Computed values

Calculations on the point defect Ti_Ga in zinc-blende gallium monophosphide in F-43m, no. 216 (charge 0, spin 1/2, about D2 symmetry, nucleus: P with 4 Ga at 2.35 to 2.36 Å, 5.97 Å from the atom with the most spin, mean of 4 alike) with PBEsol on HSE06 geometries (remark: another electronic state than HSE06's; the isotropic part lacks core polarization; in a test radical the isotropic part was over 25% off the all-electron value) yield an isotropic ³¹P hyperfine coupling a of 6.44 MHz and an axial ³¹P hyperfine coupling b (A∥ = a + 2b) of 0.62 MHz.